compound & space group & system & theory & result \\
\hline
Cr$_2$Ca$_3$Si$_4$O$_{14}$ & C2/c, No. 15 & - & HSE06 & calculated direct band gap 4.35 eV \\
Ti$_2$Te & C2/m, No. 12 & (001) facet & r²SCAN & E$_{surf}$ 0.43 J/m² \\
CdSe & P3$_2$21, No. 154 & temperature: 600, bands: hse06, doping: 21 & Boltzmann transport at a constant relaxation time (r2SCAN's bands fitted to HSE06's, with spin-orbit coupling) & (S²σ)_max for hole doping (CRTA, τ = 10 fs, T = 600 K) 24.1 μW/(cm K²); doping-optimized p-type power factor along the most favorable axis at 600 K for a 10 fs scattering time 46.1 μW/(cm K²); best-to-worst-axis S²σ ratio at 600 K, at the hole concentration that maximizes the best-axis S²σ 3.4 \\
TcSc$_5$ & C2/m, No. 12 & - & r²SCAN & ΔH$_f$ -0.09 eV per atom \\
ordered AgGaTe$_{0.5}$Se$_{1.5}$ & C2, No. 5 & - & r²SCAN & shear modulus 17 GPa; Young's modulus 47 GPa \\
YMoB3 & P21/m & - & r²SCAN & magnetic moment per atom 0.00 Bohr magnetons per atom \\
CsSrSiO$_4$H & P2$_1$, No. 4 & (011) facet & r²SCAN & E$_{surf}$ 0.56 J/m² \\
TcMg$_3$N$_4$ & Pmn2$_1$, No. 31 & - & r²SCAN & transport spin polarization (negative if minority spins dominate) 100 %; minimum plasma energy ħω_p over all directions 0.31 eV; intraband plasma frequency maximised over crystal directions 0.61 eV; resistivity–mean free path product 165.4 10⁻¹⁶ Ω m²; ρλ figure of merit along the optimum axis 100.0 10⁻¹⁶ Ω m²; (ρλ)_max (worst axis) 350.7 10⁻¹⁶ Ω m² \\
AlGeP & P3m1, No. 156 & (11$\bar{2}$0) facet & r²SCAN & E$_{surf}$ 1.08 J/m² \\
BeHg$_3$Se$_4$ & P$\bar{4}$3m, No. 215 & (100) facet & r2SCAN+rVV10 & E$_{surf}$ 0.30 J/m² \\
InSbO$_4$ & P2/c, No. 13 & - & r²SCAN & shear modulus 79 GPa; Young's modulus 207 GPa \\
SnZrO$_4$ & P2/c, No. 13 & - & HSE06+D3 & calculated band gap 5.43 eV \\
In$_2$IrSr & Cmcm, No. 63 & - & r²SCAN & ΔH$_f$ -0.53 eV per atom \\
ordered Mg$_{0.875}$Cd$_{0.0625}$Zn$_{0.0625}$O & P4/mmm, No. 123 & - & HSE06 & magnetic moment per atom 0.00 Bohr magnetons per atom \\
L12 Al$_3$Sc & Pm$\bar{3}$m, No. 221 & - & r²SCAN & square root of the Fermi-surface average of v_F² 8.86 10⁵ m/s \\
ZrSrNaSbO$_6$ & F$\bar{4}$3m, No. 216 & - & HSE06 & calculated direct band gap 5.51 eV \\